Simulation summary

crystal	system	functional	remark	result
amorphous SiO2 surface bearing 4.1 OH groups per nm²	reaction O-H* + MoO2Cl2 → O-MoO2Cl* + HCl at a full inhibitor layer of 1,3-dimethylimidazol-2-ylidene (bound by IMe + H* → C5H9N2*; 0.7 per nm²), supercell area 1.45 nm², p_gas = 10 Pa	transition-state theory on optB88-vdW//r2SCAN+rVV10	not checked against measurements; one patch of a glass that a learned potential made; the slab has a lower form; with estimated vibrations	Arrhenius activation energy of the surface reaction starting from the adsorbed state at 400 °C 1.15 eV; base-10 logarithm of the unimolecular rate constant from the adsorbed state in s⁻¹ at 400 °C 4.6; log10 kr (reverse reaction, kr in s⁻¹) at 400 °C 11.7; log10 γ (γ = reaction probability per collision) at 400 °C -2.4
bare W(110) slab	reaction Ta(NMe2)5 → Ta(NMe2)4* + NMe2* (Ta(NMe2)5 = pentakis(dimethylamido)tantalum) at a full inhibitor layer of bis(dimethylamino)dimethylsilane (bound by SiMe2(NMe2)2 → SiC4H12N* + C2H6N*; 1.3 per nm²), supercell area 1.48 nm², p_gas = 10 Pa	transition-state theory on rev-vdW-DF2//r2SCAN+rVV10	not checked against measurements; the inhibitors move aside, over an unknown barrier; with estimated vibrations	Arrhenius activation energy of the surface reaction starting from the adsorbed state at 250 °C 3.08 eV; base-10 logarithm of the unimolecular rate constant from the adsorbed state in s⁻¹ at 250 °C -20.1; log10 γ (γ = reaction probability per collision) at 250 °C -34.9
amorphous Al2O3 with 7.2 OH per nm²	reaction [C6H6N]* + MoCl5 → Cl* + [C6H6N]MoCl4 at a full inhibitor layer of aniline (bound by aniline + OH* → C6H6N* + H2O; 4.5 per nm²), 1.11 nm² cell, gas at 10 Pa	transition-state theory on rev-vdW-DF2//r2SCAN+rVV10	not checked against measurements; a higher saddle may lie on the way; from a constrained structure, not a true saddle; one patch of a glass that a learned potential made; the constraint may raise the top; the slab has a lower form; with estimated vibrations	Arrhenius activation energy of the surface reaction starting from the adsorbed state at 400 °C 2.75 eV; base-10 logarithm of the unimolecular rate constant from the adsorbed state in s⁻¹ at 400 °C -10.3; log10 γ (γ = reaction probability per collision) at 400 °C -23.7
amorphous Si3N4, surface groups: 4.3 NH2/nm² + 4.3 NH/nm²	reaction N-H* + MoCl5 → N-MoCl4* + HCl at a full inhibitor layer of acetylacetone (enol) (bound by Hacac + NH2* → C5H7O2* + NH3; 3.4 per nm²), less one molecule per cell,, supercell area 1.16 nm², p_gas = 10 Pa	transition-state theory on optB88-vdW//r2SCAN+rVV10	not checked against measurements; from a constrained structure, not a true saddle; its edge-sharing tetrahedra may be unusually reactive; one patch of a glass that a learned potential made; the slab has a lower form; the true top may be higher; with estimated vibrations	Arrhenius activation energy of the surface reaction starting from the adsorbed state at 400 °C 1.74 eV; base-10 logarithm of the unimolecular rate constant from the adsorbed state in s⁻¹ at 400 °C 0.2; log10 γ (γ = reaction probability per collision) at 400 °C -7.3
Si(100)-(2×1), with one H on each dimer atom	reaction Si-H* + butanal → Si-(butanal·H)*, 1.18 nm² cell, gas at 10 Pa	transition-state theory on rev-vdW-DF2//r2SCAN+rVV10	this method missed its lab check on sticking probabilities	Arrhenius activation energy of the surface reaction starting from the adsorbed state at 250 °C 1.05 eV; base-10 logarithm of the unimolecular rate constant from the adsorbed state in s⁻¹ at 250 °C 1.5; log10 kr (reverse reaction, kr in s⁻¹) at 250 °C -9.1; log10 γ (γ = reaction probability per collision) at 250 °C -12.7
bare Cu(111) slab	reaction HfCp(NMe2)3 → C11H22HfN3* + H* (by C-H scission; HfCp(NMe2)3 = (cyclopentadienyl)tris(dimethylamido)hafnium) at a full inhibitor layer of pivalic acid (bound by tBuCOOH → C5H9O2* + ½ H2; 3.4 per nm²), less one molecule per cell,, supercell area 1.48 nm², p_gas = 10 Pa	transition-state theory on optB88-vdW//r2SCAN+rVV10	not checked against measurements; an unconfirmed saddle; the inhibitors move aside, over an unknown barrier; with estimated vibrations	Arrhenius activation energy of the surface reaction starting from the adsorbed state at 250 °C 1.58 eV; base-10 logarithm of the unimolecular rate constant from the adsorbed state in s⁻¹ at 250 °C -2.5; log10 kr (reverse reaction, kr in s⁻¹) at 250 °C 6.1; log10 γ (γ = reaction probability per collision) at 250 °C -9.3
bare Ru(0001) slab	reaction [C2H3O2]* + Ru(PhEt)(Et-chd) → [C2H3O2]Ru(PhEt)* + Et-chd (Ru(PhEt)(Et-chd) = (1-ethyl-1,4-cyclohexadiene)(ethylbenzene)ruthenium) at a full inhibitor layer of acetic acid (bound by AcOH → C2H3O2* + ½ H2; 7.6 per nm²), less one molecule per cell,, supercell area 1.57 nm², p_gas = 10 Pa	transition-state theory on optB88-vdW//r2SCAN+rVV10	not checked against measurements; from a constrained structure, not a true saddle; with estimated vibrations	Arrhenius activation energy of the surface reaction starting from the adsorbed state at 250 °C 2.35 eV; base-10 logarithm of the unimolecular rate constant from the adsorbed state in s⁻¹ at 250 °C -7.6; log10 γ (γ = reaction probability per collision) at 250 °C -22.8
bare Mo(110) slab	reaction Mo(NtBu)2(NMe2)2 → Mo(NtBu)2(NMe2)* + NMe2* (Mo(NtBu)2(NMe2)2 = bis(tert-butylimido)bis(dimethylamido)molybdenum) at a full inhibitor layer of butanethiol (bound by BuSH → C4H9S* + ½ H2; 5.9 per nm²), less one molecule per cell,, supercell area 1.54 nm², p_gas = 10 Pa	transition-state theory on rev-vdW-DF2//r2SCAN+rVV10	not checked against measurements; a structure isn't fully relaxed; a surface atom is drawn up, over an unknown barrier; from a constrained structure, not a true saddle; its electronic state is in doubt; with estimated vibrations	Arrhenius activation energy of the surface reaction starting from the adsorbed state at 250 °C 6.22 eV; base-10 logarithm of the unimolecular rate constant from the adsorbed state in s⁻¹ at 250 °C -51.4; log10 γ (γ = reaction probability per collision) at 250 °C -65.7
bare TiN(100)	reaction MoO2Cl2 → MoO2Cl2* (between the inhibitors) at a full inhibitor layer of benzotriazole (bound by benzotriazole → C6H4N3* + ½ H2; 5.0 per nm²), less one molecule per cell,, 1.78 nm² cell, gas at 10 Pa	transition-state theory on optB88-vdW//r2SCAN+rVV10	not checked against measurements; from a constrained structure, not a true saddle; its electronic state is in doubt; the top may be a constrained point on the way into the layer; with estimated vibrations	Arrhenius activation energy of the surface reaction starting from the adsorbed state at 400 °C 1.07 eV; base-10 logarithm of the unimolecular rate constant from the adsorbed state in s⁻¹ at 400 °C 2.9
amorphous HfO2 surface bearing 6.7 OH groups per nm²	reaction O-H* + Ru(tmm)(CO)3 → O-Ru(CO)3(tmm·H)* (Ru(tmm)(CO)3 = tricarbonyl(trimethylenemethane)ruthenium) at a full inhibitor layer of butylphosphonic acid (bound by BuPO3H2 + OH* → PC4H10O3* + H2O; 3.3 per nm²), less one molecule per cell,, supercell area 1.19 nm², p_gas = 10 Pa	transition-state theory on optB88-vdW//r2SCAN+rVV10	not checked against measurements; from a constrained structure, not a true saddle; one patch of a glass that a learned potential made; the true top may be higher; with estimated vibrations	Arrhenius activation energy of the surface reaction starting from the adsorbed state at 250 °C 1.15 eV; base-10 logarithm of the unimolecular rate constant from the adsorbed state in s⁻¹ at 250 °C 0.8; log10 of the forward turnover frequency in s⁻¹ at 250 °C, neglecting the reverse reaction -3.0
amorphous Ta2O5 surface bearing 4.7 OH groups per nm²	reaction C4H10O3P* + H2 → BuPO3H2 + H* at a full inhibitor layer of butylphosphonic acid (bound by BuPO3H2 + OH* → PC4H10O3* + H2O; 4.7 per nm²), supercell area 1.27 nm², p_gas = 10 Pa	transition-state theory on ωB97M-V//r2SCAN+rVV10	r2SCAN+rVV10 missed its lab check on layers' densities and losses; one patch of a glass that a learned potential made; the reference surface relaxed to a lower form; the slab has a lower form	Arrhenius activation energy of the surface reaction starting from the adsorbed state at 250 °C 1.10 eV; base-10 logarithm of the unimolecular rate constant from the adsorbed state in s⁻¹ at 250 °C 0.7; log10 kr (reverse reaction, kr in s⁻¹) at 250 °C 12.0; Arrhenius activation energy for product desorption into the gas phase at 250 °C 1.99 eV; base-10 logarithm of the product desorption rate constant in s⁻¹ at 250 °C 2.2; log10 γ (γ = reaction probability per collision) at 250 °C -21.5